Relaxed structures from a DFT study of these cases:
- a 2-atom Sn cluster on monolayer WS2
- a single Sn adatom on monolayer WS2
- a 3-atom Sn cluster on monolayer WS2
- a 4-atom Sn cluster on monolayer WS2
- a 5-atom Sn cluster on monolayer WS2
- a 6-atom Sn cluster on monolayer WS2

They can include metastable forms and reference structures, such as a clean host or a free molecule. Learned potentials proposed many of the starting structures, and made any amorphous part.

A slab (S32Sn6W16), relaxed in r2SCAN+rVV10:
54
Lattice="12.6804 0 0 6.3402 10.9816 0 0 0 21.6" pbc="T T F"
S 1.587 0.916 1.998
S 4.755 0.913 2.004
S 7.923 0.913 1.998
S 11.097 0.915 1.997
S 3.17 3.664 1.998
S 6.341 3.662 1.997
S 9.512 3.666 1.999
S 12.678 3.666 1.997
S 4.75 6.403 1.992
S 7.93 6.41 1.999
S 11.096 6.409 2.008
S 14.265 6.409 2.001
S 9.509 9.146 2.01
S 12.679 9.148 2.008
S 15.851 9.147 1.998
S 6.344 9.151 2
W 3.167 0.001 3.563
W 9.511 0 3.554
W 12.681 0.004 3.559
W 4.752 2.746 3.56
W 7.927 2.745 3.555
W 11.095 2.746 3.558
W 14.261 2.749 3.555
W 6.343 5.493 3.552
W 9.509 5.491 3.566
W 12.68 5.489 3.562
W 15.846 5.489 3.563
W 4.755 8.232 3.557
W 7.923 8.23 3.571
W 11.097 8.233 3.574
W 14.264 8.235 3.567
W 12.68 10.98 3.566
S 1.583 0.922 5.121
S 4.756 0.919 5.126
S 7.928 0.917 5.122
S 11.092 0.917 5.122
S 3.168 3.66 5.123
S 6.342 3.661 5.115
S 9.51 3.655 5.124
S 12.68 3.66 5.125
S 4.757 6.399 5.113
S 7.926 6.399 5.139
S 11.096 6.4 5.133
S 14.27 6.408 5.129
S 9.507 9.148 5.131
S 6.342 9.161 5.127
S 12.685 9.152 5.137
S 15.853 9.152 5.119
Sn 6.849 9.844 7.944
Sn 4.545 5.699 7.951
Sn 9.279 8.272 8.249
Sn 14.81 7.256 8.352
Sn 6.94 6.98 8.994
Sn 17.162 8.552 9.042

A slab (S32Sn6W16), relaxed in r2SCAN+rVV10:
54
Lattice="12.6804 0 0 6.3402 10.9816 0 0 0 21.6" pbc="T T F"
S 1.586 0.911 2
S 4.756 0.913 2.001
S 7.924 0.915 1.996
S 11.096 0.916 2.002
S 3.171 3.659 1.997
S 6.338 3.655 1.988
S 9.513 3.662 2.002
S 12.683 3.66 1.999
S 4.754 6.409 1.995
S 7.93 6.408 1.997
S 11.091 6.409 2.008
S 14.265 6.407 2.001
S 6.342 9.151 2.003
S 9.512 9.151 2.005
S 12.678 9.15 2.004
S 15.85 9.152 2.001
W 6.343 5.489 3.547
W 0 0 3.565
W 6.339 -0.001 3.564
W 9.511 0.001 3.559
W 1.588 2.741 3.558
W 4.753 2.745 3.561
W 7.921 2.746 3.553
W 11.101 2.745 3.563
W 3.17 5.488 3.56
W 9.504 5.492 3.569
W 12.682 5.489 3.56
W 7.925 8.236 3.566
W 11.092 8.241 3.571
W 14.263 8.236 3.565
W 17.435 8.238 3.56
W 9.508 10.98 3.563
S 1.586 0.915 5.128
S 4.759 0.918 5.127
S 7.923 0.916 5.12
S 11.094 0.914 5.128
S 3.171 3.661 5.125
S 6.34 3.666 5.107
S 9.521 3.661 5.134
S 12.687 3.658 5.121
S 4.759 6.403 5.116
S 7.919 6.407 5.138
S 11.09 6.407 5.125
S 14.268 6.404 5.126
S 6.337 9.151 5.127
S 9.505 9.153 5.134
S 12.683 9.155 5.134
S 15.85 9.152 5.124
Sn 5.823 3.968 7.941
Sn 10.521 3.952 7.919
Sn 10.404 6.839 8.1
Sn 6.054 1.11 8.382
Sn 8.091 5.504 9.002
Sn 8.281 2.592 9.14

A slab (S32Sn6W16), relaxed in r2SCAN+rVV10:
54
Lattice="12.6804 0 0 6.3402 10.9816 0 0 0 21.6" pbc="T T F"
S 1.593 0.913 2.003
S 4.751 0.914 2.007
S 7.927 0.913 2.002
S 11.09 0.912 1.999
S 3.172 3.66 2.001
S 6.339 3.658 2
S 9.508 3.663 1.992
S 12.683 3.664 1.999
S 4.752 6.402 1.997
S 7.923 6.403 1.99
S 11.098 6.408 2.001
S 14.271 6.407 2.002
S 6.341 9.151 1.994
S 9.513 9.156 2.001
S 12.68 9.15 2.007
S 15.846 9.154 2.003
W 6.338 0.004 3.566
W 9.508 0 3.57
W 12.68 0.001 3.556
W 1.585 2.745 3.562
W 4.753 2.744 3.564
W 7.925 2.744 3.56
W 11.096 2.746 3.553
W 3.172 5.486 3.564
W 6.337 5.489 3.559
W 9.507 5.491 3.552
W 12.685 5.491 3.563
W 4.755 8.234 3.558
W 7.927 8.236 3.552
W 11.09 8.238 3.569
W 14.267 8.234 3.566
W 9.51 10.98 3.574
S 1.577 0.916 5.127
S 4.756 0.917 5.134
S 7.924 0.92 5.132
S 11.099 0.92 5.123
S 3.169 3.657 5.128
S 6.346 3.663 5.125
S 9.51 3.659 5.116
S 12.678 3.658 5.125
S 4.759 6.408 5.125
S 7.924 6.407 5.106
S 11.103 6.406 5.131
S 14.268 6.402 5.125
S 9.505 9.148 5.14
S 15.857 9.149 5.128
S 6.34 9.152 5.116
S 12.674 9.156 5.126
Sn 12.057 6.657 7.947
Sn 7.359 6.63 7.962
Sn 11.888 9.534 8.163
Sn 7.597 3.777 8.339
Sn 9.611 8.15 9.024
Sn 9.822 5.242 9.112

A slab (S32Sn6W16), relaxed in r2SCAN+rVV10:
54
Lattice="12.6804 0 0 6.3402 10.9816 0 0 0 21.6" pbc="T T F"
S 1.585 0.912 1.997
S 4.756 0.913 1.999
S 7.923 0.914 1.993
S 11.096 0.915 2
S 3.171 3.66 1.996
S 6.337 3.655 1.988
S 9.513 3.664 2.001
S 12.682 3.662 1.998
S 4.754 6.407 1.994
S 7.931 6.409 1.998
S 11.09 6.407 2.008
S 14.264 6.406 2.002
S 9.511 9.149 2.004
S 12.678 9.149 2.003
S 6.344 9.151 2.003
S 15.849 9.152 2
W 6.344 5.489 3.549
W 0.001 0 3.564
W 3.167 -0.001 3.561
W 6.34 -0.001 3.563
W 9.511 0.002 3.558
W 1.588 2.741 3.556
W 4.753 2.744 3.561
W 7.922 2.745 3.553
W 11.1 2.745 3.563
W 3.171 5.489 3.561
W 9.505 5.492 3.571
W 12.682 5.49 3.563
W 4.756 8.237 3.559
W 7.926 8.236 3.568
W 11.093 8.241 3.57
W 14.264 8.236 3.566
S 1.586 0.916 5.127
S 4.757 0.916 5.127
S 7.922 0.916 5.119
S 11.095 0.914 5.128
S 3.169 3.66 5.125
S 6.341 3.664 5.107
S 9.519 3.659 5.134
S 12.687 3.657 5.122
S 4.759 6.404 5.119
S 7.919 6.407 5.139
S 11.09 6.409 5.128
S 14.268 6.405 5.128
S 6.336 9.152 5.127
S 9.506 9.154 5.134
S 12.683 9.155 5.134
S 15.852 9.152 5.125
Sn 10.551 4.006 7.918
Sn 5.834 3.886 7.955
Sn 10.317 6.882 8.119
Sn 6.159 1.026 8.324
Sn 8.071 5.451 9.016
Sn 8.344 2.551 9.093

A slab (S32Sn6W16), relaxed in r2SCAN+rVV10:
54
Lattice="12.6804 0 0 6.3402 10.9816 0 0 0 21.6" pbc="T T F"
S 1.586 0.916 1.998
S 4.755 0.913 2.002
S 7.925 0.913 2
S 11.096 0.916 2.001
S 3.17 3.66 1.996
S 6.341 3.66 1.994
S 9.512 3.663 2.003
S 12.678 3.663 1.998
S 4.75 6.405 1.988
S 7.93 6.407 1.995
S 11.095 6.406 2.004
S 14.262 6.407 2
S 9.51 9.148 2.005
S 6.342 9.154 1.999
S 12.679 9.151 2.003
S 15.848 9.151 1.995
W 6.342 5.495 3.549
W 0.003 0.004 3.563
W 3.17 0.003 3.563
W 6.34 -0.001 3.567
W 4.754 2.747 3.561
W 7.926 2.746 3.559
W 11.097 2.747 3.565
W 14.263 2.75 3.558
W 3.168 5.489 3.559
W 9.51 5.492 3.567
W 12.678 5.488 3.564
W 4.754 8.234 3.553
W 7.923 8.23 3.566
W 11.099 8.232 3.569
W 14.265 8.237 3.564
W 15.852 10.98 3.56
S 1.585 0.922 5.124
S 4.756 0.918 5.129
S 7.926 0.916 5.126
S 11.094 0.915 5.13
S 3.17 3.66 5.125
S 6.34 3.664 5.119
S 9.508 3.658 5.128
S 12.681 3.66 5.13
S 4.757 6.404 5.106
S 7.925 6.403 5.137
S 11.094 6.403 5.135
S 14.27 6.407 5.127
S 9.508 9.143 5.126
S 15.85 9.148 5.122
S 6.345 9.158 5.132
S 12.684 9.151 5.134
Sn 7.107 9.868 7.929
Sn 4.698 5.807 7.953
Sn 9.501 8.235 8.111
Sn 15.034 7.466 8.32
Sn 7.151 6.992 9
Sn 17.43 8.643 9.103

A slab (S32Sn6W16), relaxed in r2SCAN+rVV10:
54
Lattice="12.6804 0 0 6.3402 10.9816 0 0 0 21.6" pbc="T T F"
S 1.586 0.915 1.995
S 4.756 0.915 1.999
S 7.925 0.915 2.001
S 11.094 0.916 1.999
S 3.172 3.662 1.999
S 6.341 3.66 2.002
S 9.51 3.661 2.001
S 12.68 3.663 1.999
S 4.755 6.404 1.999
S 7.926 6.405 2
S 11.096 6.407 2.003
S 14.265 6.406 2.002
S 6.341 9.15 1.995
S 9.512 9.151 2
S 12.68 9.15 2.002
S 15.848 9.15 1.999
W 0 0 3.557
W 3.171 0 3.561
W 6.34 0 3.563
W 1.585 2.748 3.558
W 4.755 2.745 3.564
W 7.926 2.745 3.564
W 11.096 2.747 3.562
W 3.17 5.491 3.564
W 6.341 5.492 3.564
W 9.51 5.491 3.564
W 12.681 5.491 3.565
W 4.753 8.235 3.558
W 7.925 8.235 3.561
W 11.095 8.236 3.565
W 14.265 8.236 3.565
W 15.85 10.98 3.562
S 1.585 0.918 5.115
S 4.755 0.915 5.126
S 7.926 0.914 5.127
S 11.095 0.915 5.123
S 3.169 3.659 5.127
S 6.34 3.661 5.127
S 9.511 3.661 5.127
S 12.682 3.66 5.127
S 4.756 6.407 5.127
S 7.926 6.407 5.127
S 11.095 6.406 5.128
S 14.266 6.406 5.128
S 6.338 9.15 5.115
S 9.509 9.153 5.13
S 12.68 9.152 5.128
S 15.852 9.15 5.126
Sn 12.32 0.221 8.498
Sn 2.539 0.441 8.476
Sn 7.274 8.603 8.476
Sn 13.231 1.651 10.831
Sn 17.901 9.705 10.844
Sn 8.077 10.012 10.888

A slab (S32Sn6W16), relaxed in r2SCAN+rVV10:
54
Lattice="12.6804 0 0 6.3402 10.9816 0 0 0 21.6" pbc="T T F"
S 1.584 0.917 2.002
S 4.756 0.917 2
S 7.927 0.916 1.999
S 11.096 0.916 2.004
S 3.171 3.659 2.002
S 6.34 3.66 2.002
S 9.511 3.659 2.001
S 12.681 3.66 2.003
S 4.756 6.405 2.001
S 7.923 6.404 1.998
S 11.096 6.405 1.997
S 14.267 6.404 1.997
S 6.338 9.153 2
S 9.509 9.152 1.997
S 12.68 9.152 1.994
S 15.852 9.153 1.999
W 0 0 3.565
W 3.171 0.002 3.561
W 6.341 0.001 3.56
W 9.509 0 3.565
W 1.585 2.747 3.566
W 4.756 2.745 3.565
W 7.925 2.745 3.563
W 11.095 2.747 3.566
W 3.171 5.49 3.562
W 6.34 5.49 3.564
W 9.508 5.49 3.559
W 12.681 5.492 3.563
W 4.755 8.236 3.563
W 7.923 8.234 3.558
W 11.095 8.235 3.558
W 14.267 8.235 3.557
S 1.587 0.915 5.128
S 4.757 0.913 5.129
S 7.924 0.915 5.127
S 11.095 0.915 5.128
S 3.171 3.662 5.128
S 6.341 3.66 5.127
S 9.509 3.662 5.127
S 12.681 3.664 5.13
S 4.755 6.406 5.126
S 7.926 6.406 5.125
S 11.093 6.405 5.121
S 14.267 6.408 5.124
S 6.341 9.15 5.126
S 12.683 9.149 5.114
S 15.848 9.15 5.127
S 9.507 9.151 5.117
Sn 12.436 6.596 8.481
Sn 10.38 8.629 8.475
Sn 12.977 9.889 8.511
Sn 10.157 6.949 10.825
Sn 12.752 8.224 10.866
Sn 10.646 10.193 10.892

A slab (S32Sn6W16), relaxed in PBEsol:
54
Lattice="12.5852 0 0 6.2926 10.8991 0 0 0 21.4378" pbc="T T F"
S 1.575 0.906 1.968
S 4.716 0.905 1.97
S 7.866 0.905 1.965
S 11.015 0.907 1.967
S 3.145 3.634 1.964
S 6.291 3.634 1.958
S 9.442 3.638 1.968
S 12.585 3.639 1.968
S 4.713 6.358 1.957
S 7.874 6.361 1.961
S 11.012 6.36 1.973
S 14.155 6.36 1.97
S 6.295 9.084 1.969
S 9.439 9.08 1.976
S 12.583 9.08 1.972
S 15.729 9.077 1.961
W 0.003 0.003 3.537
W 3.145 0.002 3.539
W 6.292 -0.001 3.537
W 4.718 2.728 3.533
W 7.865 2.726 3.526
W 11.014 2.726 3.534
W 14.156 2.728 3.532
W 12.583 5.449 3.539
W 15.728 5.448 3.535
W 6.298 5.454 3.519
W 9.439 5.452 3.541
W 7.864 8.167 3.541
W 11.015 8.17 3.545
W 14.158 8.174 3.538
W 17.302 8.172 3.528
W 15.733 10.896 3.529
S 1.569 0.911 5.11
S 4.722 0.914 5.104
S 7.869 0.912 5.097
S 11.009 0.909 5.104
S 3.148 3.633 5.106
S 6.292 3.64 5.096
S 9.436 3.627 5.1
S 12.585 3.632 5.106
S 4.726 6.352 5.078
S 7.867 6.356 5.123
S 11.006 6.356 5.119
S 14.164 6.362 5.112
S 6.298 9.088 5.112
S 9.434 9.072 5.109
S 12.59 9.084 5.112
S 15.728 9.078 5.105
Sn 4.713 5.749 7.844
Sn 7.155 9.757 7.796
Sn 9.527 8.074 7.922
Sn 14.98 7.474 8.131
Sn 7.176 6.891 8.912
Sn 17.384 8.579 9.021

A slab (S32Sn6W16), relaxed in rev-vdW-DF2:
54
Lattice="12.6932 0 0 6.3466 10.9926 0 0 0 21.6218" pbc="T T F"
S 1.587 0.917 1.988
S 4.76 0.915 1.992
S 7.934 0.915 1.991
S 11.107 0.917 1.992
S 3.173 3.664 1.986
S 6.347 3.663 1.984
S 9.521 3.667 1.994
S 12.691 3.666 1.988
S 4.754 6.412 1.977
S 7.94 6.415 1.986
S 11.105 6.413 1.993
S 14.277 6.414 1.989
S 6.349 9.161 1.991
S 9.518 9.156 1.996
S 12.692 9.16 1.993
S 15.865 9.158 1.984
W 0.003 0.003 3.566
W 3.173 0.003 3.565
W 6.346 0 3.57
W 7.934 2.749 3.563
W 11.108 2.75 3.568
W 4.759 2.75 3.565
W 14.277 2.752 3.561
W 6.349 5.501 3.55
W 9.52 5.498 3.571
W 12.691 5.493 3.565
W 15.864 5.494 3.562
W 4.758 8.242 3.558
W 7.932 8.238 3.573
W 11.11 8.24 3.571
W 14.279 8.245 3.567
W 15.868 10.991 3.562
S 1.586 0.921 5.141
S 4.76 0.92 5.146
S 7.935 0.917 5.143
S 11.105 0.916 5.146
S 3.172 3.664 5.142
S 6.347 3.67 5.136
S 9.518 3.662 5.145
S 12.694 3.665 5.146
S 4.763 6.409 5.121
S 14.283 6.413 5.142
S 9.52 9.154 5.141
S 15.865 9.157 5.141
S 7.932 6.408 5.157
S 11.105 6.409 5.152
S 6.35 9.167 5.151
S 12.697 9.161 5.151
Sn 4.689 5.774 7.988
Sn 7.157 9.901 7.952
Sn 9.565 8.224 8.116
Sn 15.024 7.488 8.302
Sn 7.18 6.981 9.02
Sn 17.452 8.66 9.111

A slab (S32Sn6W16), relaxed in PBEsol:
54
Lattice="12.5852 0 0 6.2926 10.8991 0 0 0 21.4378" pbc="T T F"
S 1.576 0.908 1.966
S 4.72 0.908 1.969
S 7.865 0.91 1.969
S 11.01 0.909 1.968
S 3.149 3.635 1.966
S 6.294 3.632 1.97
S 9.437 3.633 1.969
S 12.584 3.637 1.967
S 4.719 6.354 1.966
S 7.866 6.358 1.969
S 11.014 6.358 1.97
S 14.158 6.358 1.97
S 6.294 9.08 1.966
S 9.439 9.082 1.971
S 12.586 9.081 1.97
S 15.727 9.082 1.967
W 0.001 0 3.53
W 3.147 0.001 3.537
W 6.292 -0.001 3.535
W 4.719 2.724 3.536
W 7.866 2.724 3.539
W 11.014 2.726 3.534
W 14.159 2.728 3.53
W 3.146 5.45 3.536
W 6.293 5.451 3.536
W 9.439 5.45 3.535
W 12.586 5.451 3.539
W 7.866 8.174 3.537
W 11.012 8.174 3.537
W 14.157 8.173 3.539
W 17.302 8.172 3.529
W 15.731 10.897 3.534
S 1.573 0.912 5.096
S 4.719 0.908 5.105
S 7.866 0.906 5.103
S 11.013 0.908 5.103
S 3.145 3.632 5.103
S 6.291 3.634 5.103
S 9.441 3.634 5.103
S 12.587 3.632 5.102
S 4.72 6.36 5.102
S 7.866 6.358 5.106
S 11.011 6.359 5.104
S 14.159 6.357 5.105
S 6.289 9.081 5.097
S 9.438 9.083 5.111
S 12.584 9.083 5.104
S 15.733 9.082 5.102
Sn 2.527 0.45 8.297
Sn 7.219 8.528 8.295
Sn 12.215 0.227 8.378
Sn 13.171 1.627 10.712
Sn 17.797 9.601 10.72
Sn 8.072 9.907 10.712

A slab (S32Sn6W16), relaxed in rev-vdW-DF2:
54
Lattice="12.6932 0 0 6.3466 10.9926 0 0 0 21.6218" pbc="T T F"
S 1.587 0.916 1.985
S 4.761 0.916 1.989
S 7.933 0.916 1.992
S 11.106 0.916 1.99
S 3.175 3.667 1.99
S 6.348 3.663 1.993
S 9.52 3.665 1.992
S 12.692 3.668 1.99
S 4.758 6.409 1.99
S 7.934 6.412 1.989
S 11.108 6.413 1.994
S 14.28 6.412 1.995
S 6.347 9.161 1.985
S 9.522 9.159 1.99
S 12.693 9.158 1.994
S 15.862 9.16 1.99
W 0.001 0 3.562
W 3.174 0 3.563
W 6.346 -0.001 3.566
W 4.759 2.747 3.566
W 7.934 2.748 3.568
W 11.108 2.75 3.566
W 14.28 2.751 3.56
W 3.173 5.496 3.569
W 6.347 5.497 3.566
W 9.52 5.497 3.567
W 12.693 5.497 3.57
W 7.934 8.244 3.563
W 11.106 8.245 3.569
W 14.279 8.244 3.57
W 17.451 8.243 3.56
W 15.866 10.991 3.566
S 1.589 0.92 5.131
S 4.759 0.915 5.142
S 7.933 0.915 5.143
S 11.105 0.917 5.14
S 3.172 3.661 5.143
S 6.346 3.665 5.143
S 9.521 3.665 5.143
S 12.696 3.662 5.143
S 4.762 6.415 5.143
S 7.933 6.413 5.142
S 11.105 6.413 5.145
S 14.28 6.412 5.146
S 6.344 9.157 5.131
S 9.517 9.162 5.146
S 12.692 9.162 5.145
S 15.869 9.159 5.143
Sn 2.553 0.461 8.428
Sn 7.278 8.599 8.427
Sn 12.312 0.237 8.457
Sn 13.237 1.683 10.812
Sn 17.893 9.709 10.821
Sn 8.089 10.025 10.867
